Relaxed structures from a DFT study of interstitial O near the interface of SiO2 on the polar faces of GaN

They can include metastable forms and reference structures, such as a clean host or a free molecule. Learned potentials proposed many of the starting structures, and made any amorphous part.

A periodic cell (Ga79H6N75O74Si33, charge +2), relaxed in r2SCAN:
267
Lattice="11.4786 0 0 -0.4415 11.4701 0 0.483 -0.349 25.1699" pbc="T T T"
N 2.295 8.842 0.424
N 8.453 7.204 0.493
N 4.579 11.104 0.588
N 9.371 4.17 0.69
N 6.234 4.88 0.728
N 3.215 5.729 0.714
N 0.112 6.481 0.696
N 5.402 8.004 0.675
N 1.884 0.459 0.835
N 1.01 3.458 0.832
N 10.706 9.549 0.813
N 7.713 10.35 0.826
N 10.326 1.159 0.862
N 7.159 1.912 0.85
N 4.098 2.72 0.957
Ga 7.998 5.438 1.211
Ga 1.874 7.062 1.246
Ga 10.244 7.728 1.237
Ga 4.063 9.339 1.199
Ga 3.711 0.877 1.334
Ga 8.955 2.376 1.333
Ga 11.128 4.735 1.303
Ga 7.188 8.546 1.305
Ga 1.023 10.087 1.3
Ga 6.743 0.099 1.359
Ga 2.755 3.994 1.431
Ga 4.989 6.203 1.364
Ga 0.556 1.696 1.48
Ga 5.87 3.185 1.506
Ga 9.45 10.872 1.467
N 8.045 5.503 3.221
N 1.893 7.045 3.241
N 10.246 7.765 3.244
N 4.082 9.31 3.208
N 6.732 0.1 3.322
N 3.669 0.891 3.324
N 8.923 2.355 3.285
N 11.151 4.725 3.29
N 4.984 6.25 3.316
N 7.181 8.528 3.268
N 1.014 10.071 3.272
N 0.571 1.679 3.412
N 5.864 3.194 3.429
N 2.756 3.976 3.372
N 9.411 10.82 3.397
Ga 9.353 4.176 3.702
Ga 3.209 5.771 3.937
Ga 0.12 6.525 3.884
Ga 8.5 7.263 3.921
Ga 5.405 8.05 3.912
Ga 2.342 8.819 3.914
Ga 10.741 9.532 3.934
Ga 7.626 10.31 3.948
Ga 4.527 11.071 3.943
Ga 1.904 0.378 3.955
Ga 10.278 1.143 3.983
Ga 7.17 1.875 3.968
Ga 4.079 2.676 3.991
Ga 0.987 3.471 3.985
Ga 6.318 4.995 3.97
N 9.227 3.803 5.578
N 1.888 0.393 5.918
N 10.306 1.088 5.944
N 7.106 1.859 5.917
N 4.089 2.694 5.95
N 1 3.465 5.934
N 6.314 5.011 5.937
N 3.221 5.763 5.899
N 0.178 6.574 5.878
N 8.486 7.348 5.901
N 5.417 8.052 5.899
N 2.355 8.854 5.885
N 10.758 9.54 5.897
N 7.626 10.345 5.915
N 4.518 11.081 5.913
O 9.517 4.794 6.447
Ga 1.951 7.091 6.513
Ga 6.708 0.096 6.573
Ga 3.645 0.893 6.559
Ga 0.584 1.666 6.577
Ga 8.871 2.202 6.555
Ga 5.868 3.212 6.565
Ga 2.788 3.982 6.564
Ga 4.954 6.284 6.579
Ga 10.273 7.797 6.553
Ga 7.158 8.608 6.579
Ga 4.106 9.319 6.578
Ga 1.014 10.093 6.579
Ga 9.418 10.769 6.551
Ga -0.028 4.862 6.676
Ga 7.851 5.77 6.754
N 8.925 2.461 8.443
N 1.937 7.063 8.45
N 6.762 0.147 8.529
N 3.644 0.907 8.513
N 0.609 1.678 8.533
N 5.852 3.239 8.511
N 2.728 4.013 8.512
N 4.983 6.28 8.55
N 10.261 7.803 8.511
N 7.194 8.573 8.548
N 9.434 10.814 8.501
N 11.204 4.74 8.563
N 7.994 5.558 8.644
N 4.131 9.325 8.552
N 1.016 10.1 8.563
Ga 10.277 1.175 9.037
Ga 4.062 2.724 9.079
Ga 9.376 4.24 9.105
Ga 0.176 6.574 9.06
Ga 4.545 11.139 9.147
Ga 7.162 1.955 9.152
Ga 1.009 3.44 9.25
Ga 3.213 5.779 9.192
Ga 5.457 8.04 9.229
Ga 2.347 8.82 9.162
Ga 10.75 9.558 9.234
Ga 7.672 10.358 9.19
Ga 1.912 0.403 9.25
Ga 6.231 4.984 9.299
Ga 8.514 7.334 9.269
N 10.234 1.195 10.905
N 0.231 6.543 10.916
N 3.991 2.768 10.961
N 9.361 4.218 11.049
N 7.129 1.968 11.092
N 3.226 5.777 11.13
N 2.383 8.815 11.113
N 7.742 10.377 11.132
N 4.539 11.163 11.123
N 8.516 7.288 11.222
N 5.487 8.06 11.244
N 1.932 0.418 11.301
N 0.905 3.431 11.261
N 6.21 4.958 11.285
N 10.791 9.498 11.27
Ga 4.139 9.359 11.521
Ga 11.1 4.85 11.633
Ga 6.805 0.172 11.725
Ga 8.926 2.431 11.678
Ga 10.35 7.613 11.738
Ga 9.535 10.92 11.704
Ga 3.753 1.055 11.771
Ga 0.426 1.563 11.762
Ga 5.724 3.12 11.766
Ga 2.732 4.002 11.804
Ga 8.022 5.454 11.783
Ga 1.909 7.026 11.793
Ga 7.268 8.633 11.922
Ga 1.095 10.051 11.941
Ga 4.928 6.282 11.991
O 10.633 6.046 13.079
O 10.979 0.36 13.196
O 4.883 2.039 13.214
H 2.761 3.962 13.337
H 1.68 6.954 13.315
O 8.944 2.003 13.436
O 6.642 -0.168 13.457
O 8.19 5.278 13.563
O 7.402 8.936 13.707
O 1.451 9.766 13.679
O 4.811 6.382 13.803
Si 9.827 0.945 14.272
Si 9.598 5.574 14.269
Si 7.077 10.36 14.425
O 8.512 11.121 14.73
Si 4.959 2.423 14.827
O 6.054 3.637 14.873
O 3.137 8.064 14.884
O 3.56 10.627 14.946
O 10.146 4.248 14.977
Si 2.38 9.498 14.957
Si 3.923 6.669 15.127
O 3.498 2.909 15.317
O 2.804 5.474 15.277
O 9.611 6.837 15.275
O 10.575 1.683 15.491
O 0.978 3.494 15.695
O 6.109 10.247 15.729
O 5.424 1.195 15.75
Si 2.486 4.019 15.93
Si 10.889 3.208 15.963
O 7.359 5.85 16.022
Si 4.735 11.074 15.985
Si 6.774 4.32 16.168
O 1.543 9.574 16.318
Si 8.507 6.953 16.444
O 4.755 6.781 16.545
O 7.904 3.303 16.703
O 8.179 8.531 16.658
O 10.497 9.87 16.845
O 5.614 4.447 17.298
O 10.345 3.36 17.494
O 2.647 4.143 17.506
Si 0.483 9.589 17.514
Si 9.02 9.655 17.49
O 4.212 10.792 17.485
O 8.11 10.981 17.676
Si 5.263 5.935 17.866
O 9.109 6.47 17.865
Si 8.809 3.207 18.059
O 0.514 8.156 18.29
O 0.892 10.783 18.548
O 6.597 6.441 18.679
O 8.56 1.822 18.831
Si 2.746 4.875 18.926
O 4.063 5.826 18.936
Si 4.865 -0.18 19.013
Si 7.999 0.318 18.988
O 9.381 9.201 19.011
O 6.407 0.275 19.131
O 8.337 4.366 19.098
Si 8.127 5.974 19.061
O 1.451 5.801 19.205
O 3.971 1.154 19.264
Si 0.981 7.3 19.587
O 2.894 3.654 19.951
O 4.021 10.052 20.007
Si 1.177 -0.14 20.072
O 2.254 8.053 20.24
O 1.622 1.404 20.278
Si 3.103 2.092 20.268
O 8.132 11.076 20.336
Si 9.418 10.105 20.364
O 8.588 6.624 20.459
O 10.682 11.101 20.512
O 11.226 7.139 20.648
Si 2.861 9.382 20.931
O 1.681 10.479 21.07
Si 9.764 7.367 21.286
O 9.46 8.948 21.48
O 3.933 2.174 21.657
O 5.388 0.043 22.302
O 3.247 8.941 22.463
Si 4.822 1.468 22.775
O 9.67 6.746 22.816
O 5.716 8.939 23.391
O 6.035 2.238 23.544
O 4.908 4.44 23.499
O 11.068 4.562 23.534
O 1.124 7.631 23.486
O 9.772 2.198 23.624
O 8.368 4.399 23.621
O 2.318 5.014 23.563
O 6.97 6.534 23.644
O 1.137 1.185 23.703
O 7.775 -0.26 23.789
O 4.275 6.882 23.784
O 8.288 8.62 23.818
Si 2.284 8.692 23.76
O 9.906 10.624 23.797
Ga 5.59 10.676 23.762
O 3.719 0.982 23.93
Ga 6.606 4.015 23.938
Ga 0.755 5.889 23.886
Si 8.526 7.039 23.916
O 1.615 10.179 23.876
Ga 10.874 0.859 24.048
Si 9.793 3.744 24.024
Si 3.766 5.362 24.083
Si 5.732 7.538 24.068
Si 2.312 0.259 24.238
Si 8.437 10.155 24.218
H 7.578 1.524 24.995
H 1.513 3.052 24.977
H 11.137 9.316 24.965
H 4.656 2.4 25.111

A periodic cell (Ga79H6N75O74Si33, charge +2), relaxed in r2SCAN:
267
Lattice="11.4786 0 0 -0.4415 11.4701 0 0.483 -0.349 25.1699" pbc="T T T"
N 2.289 8.863 0.425
N 8.446 7.242 0.476
N 4.584 11.127 0.598
N 9.365 4.199 0.711
N 6.206 4.896 0.712
N 3.201 5.746 0.701
N 0.105 6.503 0.691
N 5.395 8.025 0.672
N 1.882 0.473 0.841
N 1.011 3.47 0.829
N 10.699 9.571 0.822
N 7.711 10.374 0.833
N 10.317 1.188 0.892
N 7.175 1.938 0.879
N 4.1 2.731 0.955
Ga 7.965 5.478 1.157
Ga 1.865 7.08 1.244
Ga 10.238 7.747 1.234
Ga 4.057 9.361 1.2
Ga 3.709 0.892 1.339
Ga 11.143 4.756 1.294
Ga 7.177 8.573 1.305
Ga 1.019 10.101 1.305
Ga 6.744 0.125 1.375
Ga 8.962 2.409 1.374
Ga 2.759 4.008 1.423
Ga 4.969 6.226 1.353
Ga 0.56 1.71 1.491
Ga 5.867 3.204 1.507
Ga 9.446 10.893 1.483
N 7.983 5.567 3.155
N 1.874 7.055 3.242
N 10.233 7.777 3.241
N 4.074 9.334 3.212
N 6.744 0.145 3.343
N 3.671 0.903 3.328
N 11.152 4.728 3.291
N 4.955 6.279 3.302
N 7.165 8.566 3.268
N 1.009 10.078 3.276
N 0.578 1.682 3.42
N 8.948 2.441 3.367
N 5.866 3.211 3.43
N 2.761 3.986 3.362
N 9.41 10.852 3.413
Ga 9.327 4.287 3.579
Ga 3.191 5.782 3.935
Ga 0.102 6.528 3.891
Ga 8.479 7.297 3.91
Ga 5.392 8.07 3.91
Ga 2.335 8.824 3.919
Ga 10.735 9.543 3.938
Ga 4.535 11.091 3.949
Ga 1.91 0.378 3.96
Ga 10.292 1.17 4.018
Ga 7.186 1.921 4
Ga 4.081 2.686 3.993
Ga 1.002 3.469 3.989
Ga 6.278 5.023 3.954
Ga 7.624 10.338 3.961
O 8.944 4.681 5.479
N 1.911 0.361 5.922
N 7.189 1.925 5.948
N 1.102 3.409 5.928
N 6.215 5.035 5.92
N 3.193 5.764 5.894
N 0.117 6.499 5.884
N 8.463 7.359 5.893
N 5.407 8.065 5.896
N 2.345 8.826 5.891
N 10.758 9.514 5.899
N 7.631 10.357 5.926
N 4.544 11.091 5.92
N 10.335 1.071 5.973
N 4.12 2.679 5.951
N 9.755 3.876 6.182
Ga 1.899 7.056 6.51
Ga 10.258 7.766 6.548
Ga 6.733 0.131 6.577
Ga 3.66 0.887 6.563
Ga 0.626 1.639 6.581
Ga 8.941 2.205 6.634
Ga 5.878 3.224 6.57
Ga 2.824 3.974 6.568
Ga 11.403 4.732 6.616
Ga 4.908 6.309 6.581
Ga 7.145 8.618 6.581
Ga 4.097 9.323 6.575
Ga 1.015 10.069 6.584
Ga 9.431 10.751 6.56
Ga 7.799 5.75 6.66
N 1.932 7.039 8.446
N 6.764 0.128 8.535
N 3.65 0.892 8.517
N 0.62 1.653 8.541
N 8.928 2.396 8.535
N 5.86 3.219 8.515
N 2.737 3.998 8.516
N 11.187 4.704 8.54
N 8.033 5.503 8.544
N 4.985 6.269 8.549
N 10.264 7.778 8.502
N 7.194 8.552 8.545
N 9.441 10.782 8.51
N 4.128 9.309 8.551
N 1.018 10.079 8.567
Ga 0.169 6.534 9.033
Ga 10.303 1.126 9.064
Ga 4.066 2.709 9.085
Ga 9.382 4.196 9.118
Ga 4.546 11.119 9.149
Ga 7.151 1.925 9.18
Ga 1.014 3.42 9.24
Ga 3.214 5.763 9.196
Ga 8.516 7.29 9.229
Ga 5.456 8.027 9.228
Ga 2.344 8.793 9.158
Ga 10.754 9.525 9.236
Ga 7.676 10.335 9.194
Ga 1.923 0.379 9.256
Ga 6.25 4.969 9.269
N 10.245 1.162 10.928
N 0.232 6.509 10.894
N 3.995 2.748 10.966
N 7.126 1.944 11.114
N 9.36 4.194 11.055
N 3.231 5.755 11.13
N 2.383 8.788 11.109
N 7.745 10.354 11.136
N 4.54 11.141 11.126
N 8.511 7.256 11.188
N 5.487 8.043 11.241
N 1.939 0.394 11.305
N 0.908 3.409 11.255
N 6.219 4.943 11.261
N 10.793 9.467 11.271
Ga 4.136 9.336 11.523
Ga 11.104 4.825 11.628
Ga 6.804 0.145 11.734
Ga 8.927 2.405 11.685
Ga 10.347 7.579 11.716
Ga 9.538 10.886 11.719
Ga 3.759 1.036 11.779
Ga 0.439 1.543 11.769
Ga 5.725 3.107 11.767
Ga 2.734 3.983 11.808
Ga 8.022 5.433 11.779
Ga 1.904 7 11.785
Ga 7.272 8.606 11.911
Ga 1.098 10.024 11.939
Ga 4.932 6.263 11.979
O 10.628 6.034 13.064
O 10.984 0.329 13.209
O 4.883 2.023 13.219
H 2.743 3.922 13.338
H 1.657 6.921 13.302
O 8.947 1.975 13.442
O 6.199 11.267 13.463
O 8.187 5.271 13.559
O 7.415 8.909 13.699
O 1.458 9.755 13.677
O 4.826 6.357 13.793
Si 9.83 0.92 14.281
Si 9.6 5.56 14.26
Si 7.082 10.327 14.428
O 8.513 11.096 14.736
Si 4.965 2.406 14.831
O 6.059 3.622 14.871
O 3.147 8.046 14.858
O 3.566 10.609 14.948
O 10.151 4.227 14.954
Si 2.39 9.478 14.951
Si 3.935 6.653 15.113
O 3.507 2.889 15.332
O 2.82 5.457 15.272
O 9.623 6.819 15.27
O 10.579 1.667 15.495
O 5.44 1.175 15.746
O 0.984 3.484 15.68
O 6.111 10.215 15.731
Si 2.493 4.007 15.928
Si 10.896 3.197 15.953
O 7.367 5.842 16.017
Si 4.742 11.055 15.985
Si 6.778 4.313 16.162
O 1.552 9.543 16.312
Si 8.516 6.945 16.436
O 4.768 6.779 16.531
O 8.192 8.526 16.64
O 7.909 3.298 16.7
O 10.507 9.87 16.842
O 5.617 4.444 17.291
O 10.351 3.362 17.481
O 2.634 4.136 17.505
Si 0.494 9.585 17.509
Si 9.027 9.652 17.478
O 4.216 10.784 17.486
O 8.115 10.977 17.666
Si 5.269 5.934 17.854
O 9.116 6.468 17.859
Si 8.817 3.206 18.052
O 0.516 8.162 18.3
O 0.912 10.789 18.528
O 6.603 6.437 18.671
O 8.573 1.819 18.823
Si 2.749 4.877 18.919
O 4.065 5.829 18.919
Si 4.87 -0.176 19.01
Si 8.005 0.317 18.977
O 9.377 9.194 19
O 6.413 0.28 19.118
O 8.347 4.365 19.092
Si 8.133 5.974 19.055
O 1.458 5.805 19.203
O 3.98 1.161 19.259
Si 0.99 7.302 19.592
O 2.905 3.661 19.949
O 4.023 10.062 20.011
Si 1.182 -0.133 20.05
O 2.262 8.055 20.247
O 1.626 1.411 20.259
Si 3.108 2.099 20.261
Si 9.423 10.107 20.347
O 8.133 11.073 20.326
O 8.594 6.628 20.451
O 10.683 11.11 20.474
O 11.234 7.133 20.651
Si 2.86 9.392 20.932
O 1.673 10.484 21.058
Si 9.77 7.374 21.278
O 9.479 8.957 21.469
O 3.926 2.178 21.655
O 5.389 0.056 22.303
O 3.241 8.965 22.468
Si 4.815 1.476 22.775
O 9.664 6.765 22.812
O 5.712 8.968 23.398
O 4.895 4.463 23.479
O 11.057 4.582 23.548
O 2.306 5.042 23.546
O 1.111 7.657 23.484
O 6.024 2.248 23.551
O 9.761 2.217 23.642
O 8.354 4.413 23.642
O 6.969 6.569 23.636
O 1.131 1.213 23.725
O 7.777 -0.22 23.806
O 4.271 6.905 23.779
Si 2.272 8.715 23.759
O 8.288 8.663 23.8
Ga 5.595 10.705 23.769
O 9.91 10.654 23.814
O 3.714 0.989 23.932
Ga 6.585 4.02 23.927
Ga 0.745 5.914 23.883
Si 8.52 7.085 23.904
O 1.599 10.2 23.877
Si 9.783 3.763 24.036
Ga 10.87 0.888 24.073
Si 3.756 5.384 24.067
Si 5.725 7.563 24.065
Si 2.306 0.276 24.245
Si 8.437 10.19 24.226
H 7.62 1.547 25.022
H 1.514 3.051 24.975
H 11.129 9.344 24.974
H 4.664 2.404 25.109

A periodic cell (Ga79H6N75O74Si33, charge +2), relaxed in r2SCAN:
267
Lattice="11.4786 0 0 -0.4415 11.4701 0 0.483 -0.349 25.1699" pbc="T T T"
N 2.291 8.844 0.423
N 8.453 7.2 0.487
N 4.586 11.104 0.581
N 9.385 4.166 0.682
N 3.2 5.733 0.696
N 0.105 6.473 0.702
N 5.403 8.016 0.654
N 1.874 0.452 0.826
N 7.217 1.887 0.836
N 0.998 3.466 0.845
N 6.236 4.874 0.758
N 10.699 9.554 0.819
N 7.72 10.338 0.83
N 10.31 1.18 0.893
N 4.052 2.704 0.909
Ga 8.032 5.429 1.192
Ga 1.861 7.064 1.247
Ga 10.246 7.73 1.237
Ga 4.058 9.342 1.192
Ga 3.698 0.859 1.321
Ga 4.964 6.225 1.31
Ga 7.192 8.538 1.302
Ga 1.017 10.082 1.298
Ga 6.753 0.086 1.357
Ga 8.977 2.421 1.418
Ga 5.849 3.101 1.369
Ga 2.745 4.001 1.425
Ga 11.115 4.736 1.353
Ga 0.557 1.697 1.483
Ga 9.449 10.883 1.478
N 8.069 5.492 3.22
N 1.892 7.039 3.246
N 10.242 7.769 3.238
N 4.082 9.306 3.207
N 6.745 0.093 3.323
N 3.659 0.869 3.308
N 5.838 3.087 3.298
N 11.136 4.72 3.322
N 4.971 6.262 3.279
N 7.183 8.522 3.269
N 1.011 10.061 3.268
N 0.575 1.677 3.411
N 8.941 2.436 3.381
N 2.764 3.978 3.366
N 9.411 10.843 3.409
Ga 6.29 4.917 3.552
Ga 1.894 0.365 3.947
Ga 3.211 5.77 3.94
Ga 0.112 6.521 3.894
Ga 8.5 7.258 3.924
Ga 5.41 8.054 3.909
Ga 2.338 8.813 3.919
Ga 10.735 9.537 3.931
Ga 4.533 11.07 3.937
Ga 10.283 1.166 4.015
Ga 7.187 1.867 3.964
Ga 4.062 2.653 3.954
Ga 0.992 3.47 3.987
Ga 9.365 4.234 3.957
Ga 7.635 10.301 3.954
O 6.153 4.448 5.464
N 1.867 0.373 5.91
N 7.194 1.839 5.918
N 4.025 2.645 5.926
N 1.006 3.464 5.928
N 9.364 4.252 5.923
N 3.232 5.774 5.903
N 0.121 6.523 5.88
N 8.543 7.328 5.901
N 5.412 8.139 5.895
N 2.34 8.833 5.895
N 10.75 9.577 5.893
N 7.65 10.308 5.918
N 4.535 11.113 5.913
N 10.28 1.175 5.968
N 6.408 5.476 6.28
Ga 8.935 2.451 6.546
Ga 11.167 4.727 6.538
Ga 1.882 7.049 6.51
Ga 10.307 7.829 6.548
Ga 9.417 10.83 6.549
Ga 6.765 0.066 6.573
Ga 3.602 0.855 6.562
Ga 0.586 1.675 6.57
Ga 5.783 2.893 6.598
Ga 2.754 3.997 6.561
Ga 7.194 8.558 6.588
Ga 4.081 9.365 6.583
Ga 1.006 10.083 6.586
Ga 8.265 5.604 6.72
Ga 4.836 6.477 6.68
N 1.928 7.055 8.446
N 6.765 0.14 8.53
N 3.642 0.909 8.512
N 0.61 1.675 8.529
N 8.923 2.462 8.472
N 5.849 3.234 8.477
N 2.724 4.02 8.507
N 11.152 4.72 8.487
N 10.272 7.813 8.503
N 9.438 10.816 8.5
N 8.086 5.532 8.643
N 4.963 6.312 8.618
N 7.2 8.561 8.554
N 4.126 9.333 8.556
N 1.021 10.101 8.565
Ga 10.274 1.175 9.031
Ga 0.155 6.529 9.019
Ga 4.043 2.732 9.082
Ga 7.182 1.944 9.156
Ga 0.979 3.457 9.204
Ga 9.403 4.206 9.181
Ga 6.279 5.001 9.235
Ga 3.186 5.777 9.209
Ga 2.34 8.81 9.163
Ga 10.754 9.558 9.232
Ga 7.683 10.351 9.191
Ga 4.545 11.143 9.153
Ga 1.908 0.405 9.255
Ga 8.532 7.324 9.259
Ga 5.466 8.075 9.267
N 10.239 1.194 10.905
N 0.233 6.534 10.886
N 4 2.771 10.957
N 7.132 1.966 11.091
N 9.378 4.206 11.105
N 3.232 5.778 11.14
N 2.382 8.815 11.113
N 7.747 10.376 11.134
N 4.541 11.165 11.128
N 0.913 3.437 11.236
N 6.228 4.962 11.243
N 8.522 7.289 11.215
N 1.939 0.422 11.303
N 5.491 8.075 11.266
N 10.797 9.498 11.266
Ga 4.133 9.364 11.542
Ga 11.121 4.853 11.645
Ga 6.809 0.169 11.73
Ga 0.432 1.573 11.746
Ga 8.931 2.418 11.697
Ga 10.361 7.609 11.719
Ga 9.542 10.92 11.705
Ga 3.761 1.06 11.776
Ga 5.734 3.13 11.751
Ga 2.729 3.998 11.794
Ga 8.029 5.458 11.782
Ga 1.898 7.026 11.784
Ga 7.283 8.634 11.931
Ga 1.095 10.054 11.941
Ga 4.943 6.279 11.979
O 10.649 6.064 13.078
O 10.978 0.353 13.197
O 4.892 2.045 13.206
H 2.782 3.971 13.328
H 1.691 6.934 13.307
O 8.926 1.978 13.449
O 6.649 -0.176 13.461
O 8.193 5.316 13.565
O 7.414 8.932 13.716
O 1.46 9.768 13.677
O 4.832 6.359 13.793
Si 9.83 0.933 14.279
Si 9.61 5.588 14.264
Si 7.084 10.355 14.434
O 8.519 11.111 14.748
Si 4.967 2.431 14.82
O 3.17 8.07 14.849
O 6.067 3.641 14.865
O 10.148 4.244 14.949
Si 2.396 9.494 14.949
O 3.564 10.634 14.946
Si 3.941 6.669 15.111
O 3.505 2.921 15.306
O 2.813 5.485 15.272
O 9.635 6.836 15.287
O 10.585 1.686 15.486
O 5.428 1.202 15.745
O 0.982 3.508 15.677
O 6.112 10.249 15.735
Si 10.895 3.215 15.948
Si 2.491 4.029 15.921
O 7.375 5.853 16.023
Si 4.739 11.081 15.986
Si 6.784 4.324 16.161
O 1.563 9.546 16.315
Si 8.523 6.956 16.446
O 4.771 6.788 16.53
O 7.909 3.303 16.698
O 8.194 8.535 16.653
O 10.518 9.868 16.843
O 5.62 4.452 17.287
O 10.351 3.373 17.478
O 2.644 4.145 17.498
Si 0.504 9.582 17.511
Si 9.039 9.657 17.485
O 4.215 10.799 17.485
O 8.134 10.986 17.671
Si 5.271 5.942 17.853
O 9.12 6.476 17.869
Si 8.818 3.212 18.051
O 0.526 8.155 18.296
O 0.918 10.783 18.537
O 6.603 6.444 18.672
O 8.574 1.826 18.825
Si 2.755 4.877 18.917
O 4.068 5.835 18.918
Si 4.881 -0.183 19.015
Si 8.018 0.32 18.982
O 9.393 9.2 19.007
O 6.425 0.266 19.121
O 8.344 4.37 19.092
Si 8.133 5.979 19.059
O 1.462 5.799 19.209
O 3.996 1.154 19.275
Si 0.991 7.298 19.592
O 2.92 3.657 19.942
O 4.036 10.045 20.006
Si 1.196 -0.135 20.059
O 2.261 8.053 20.25
O 1.637 1.41 20.264
Si 3.119 2.097 20.267
O 8.151 11.081 20.332
Si 9.435 10.107 20.358
O 8.59 6.629 20.458
O 10.701 11.1 20.496
O 11.232 7.134 20.646
Si 2.871 9.384 20.932
O 1.698 10.49 21.063
Si 9.77 7.369 21.283
O 9.476 8.952 21.478
O 3.94 2.184 21.661
O 5.407 0.047 22.284
O 3.245 8.951 22.47
Si 4.829 1.46 22.768
O 9.671 6.743 22.81
O 5.728 8.943 23.361
O 4.911 4.447 23.503
O 11.064 4.559 23.519
O 2.314 5.014 23.543
O 1.121 7.622 23.488
O 6.034 2.231 23.555
O 9.76 2.197 23.606
O 8.368 4.405 23.643
O 6.97 6.534 23.635
O 1.123 1.191 23.72
Ga 5.603 10.677 23.744
O 7.789 -0.265 23.791
O 4.275 6.889 23.773
O 8.297 8.617 23.814
Si 2.272 8.691 23.756
O 9.918 10.627 23.821
O 3.713 0.949 23.905
Ga 6.605 4.008 23.919
Ga 0.75 5.879 23.895
Si 8.528 7.035 23.91
O 1.587 10.172 23.87
Si 9.798 3.737 24.023
Si 5.733 7.546 24.045
Ga 10.858 0.872 24.075
Si 3.759 5.368 24.064
Si 2.297 0.25 24.229
Si 8.448 10.149 24.223
H 7.723 1.468 24.98
H 1.49 3.068 24.99
H 11.128 9.328 24.971
H 4.542 2.374 25.062
